L10 CuAu
functional: r2SCAN, harmonic
lowest optical phonon at Γ (negative if imaginary) by r2SCAN: 149 cm⁻¹
highest phonon at Γ without the LO shift by r2SCAN: 193 cm⁻¹
lowest phonon among the waves that double the cell (negative if imaginary) by r2SCAN: -18 cm⁻¹
most imaginary phonon (negative, or 0 if there is none) by r2SCAN: -18 cm⁻¹
top of the phonon spectrum by r2SCAN: 202 cm⁻¹

Cd2Ge2As3N (C2, No. 5)
functional: r2SCAN, harmonic
lowest optical phonon at Γ (negative if imaginary) by r2SCAN: 52 cm⁻¹
highest phonon at Γ without the LO shift by r2SCAN: 618 cm⁻¹
lowest phonon among the waves that double the cell (negative if imaginary) by r2SCAN: 36 cm⁻¹
most imaginary phonon (negative, or 0 if there is none) by r2SCAN: 0 cm⁻¹
top of the phonon spectrum by r2SCAN: 642 cm⁻¹
mean phonon frequency by r2SCAN: 200 cm⁻¹